Within DFT (r2SCAN), Cs2Y2S3Te (P3m1) (-4.5% biaxial strain in the (0001) plane) is found to have a volume per atom of 29.4 Å3/atom. BaCa2P2 (P-3m1) was studied in SCAN, where its volume per atom equals 30.9 Å3/atom. Within DFT (PBEsol), GaAl2N3 (P-3m1) (at 12 GPa) (remark: without LO-TO splitting) is found to have an ω_max(Γ) of 802 cm^-1. LuTaS4 (C2/c) was studied in BEEF-vdW, where its calculated band-gap energy equals 0.57 eV. Within RS-DDH, Cs5HBr3F (Cm) is found to have a calculated minimum direct band gap of 5.927 eV. Within r2SCAN+D3(BJ), SnPtS2Te2 (P3m1) is found to have a calculated band-gap energy of 0.00 eV. Cd3Hg2Zn3S8 (P3m1) (-1% biaxial strain in the (0001) plane) was studied in DFT (PBEsol), where its total energy per atom referenced to zero strain equals 1.463 meV per atom and its mean in-plane normal stress in the tension-positive convention equals -1.039 GPa. HfCu3Se3S (R3m) was studied in r2SCAN+SOC, where its E_f equals -0.65 eV atom⁻¹. B2Al2N3As (Cmm2) was studied in DFT-LDA (remark: doubtful: it includes the strain energy of another functional's geometry), where its E_f equals -0.52 eV atom⁻¹. Within DFT (PBEsol), SrRuCdH6 (Cm) (remark: doubtful: it relaxed to a cell whose proportions differ from the given one's by over 8%) is found to have an effective mass of electrons of 0.75 m0. VAu (P2/m) was studied in hybrid DFT (HSE06), where its B_0 equals 192 GPa. Within DFT-LDA, CsTlO2 (R-3m) (-2.25% biaxial strain in the (0001) plane) is found to have a volume per atom of 16.8 Å3/atom. Within r2SCAN-L, OsPdBi (F-43m) is found to have a density of states within about 0.2 eV of the Fermi energy of 0.641 states/eV per atom and an average Fermi velocity of 5.299 10⁵ m/s. Sr2LaFeRu2O9 (P-3m1) was studied in vdW-DF-C09, where its density of states within about 0.4 eV of the Fermi energy equals 0.390 states/eV per atom, its spin polarization near the Fermi level equals 2.08 % and its highest spin moment of any atom equals 3.653 μ_B. Within EAM (force field), NiCu3 (Pmmm) (remark: without LO-TO splitting) is found to have an ω_max(Γ) of 289 cm^-1. Within TPSSh, HfZr2O6 (Cm) is found to have a calculated minimum direct band gap of 5.133 eV. Ba2MnO3 (Immm) (on the lattice of Sr2MnO3) was studied in hybrid DFT (HSE06), where its calculated band-gap energy equals 0.00 eV. Ba2Au2Ag2SnGe3 (C2) was studied in DFT (PBEsol), where its average distance d_avg from Ge to the 5 nearest atoms equals 2.645 Å and its average distance d_avg from Sn to the 5 nearest atoms equals 2.805 Å. Within HSEsol, MoNb2Ru3 (P4/mmm) is found to have a calculated band-gap energy of 0.00 eV. Within vdW-DF3-opt1, CaMg2ZnBi2N6 (P1) (remark: doubtful: the gap is so narrow that the bands may be inverted) is found to have an effective mass of electrons of 0.09 m0. MgTaZn (P4/nmm) was studied in hybrid DFT (HSE06), where its calculated band-gap energy equals 0.00 eV. AlB3As4 (R3m) (at 8 GPa) was studied in TPSS, where its density of states within about 0.2 eV of the Fermi energy equals 0.075 states/eV per atom. Within DFT (PBEsol), Cs3NaAuI2Cl (Pm) (remark: without LO-TO splitting) is found to have an ω_max(Γ) of 143 cm^-1. ScSbSe3 (P2_1/m) was studied in PET-OMAD-S+D3(BJ) (machine-learned potential), where its Voigt–Reuss–Hill shear modulus equals 21.14 GPa, its E_VRH equals 54.66 GPa, its Voigt-Reuss-Hill Poisson ratio ν_VRH equals 0.293, its longitudinal acoustic velocity (polycrystalline average) equals 3.617 km s⁻¹, its transverse sound velocity v_t of the polycrystalline aggregate equals 1.958 km s⁻¹ and its elastic Debye temperature θ_D equals 224.6 K.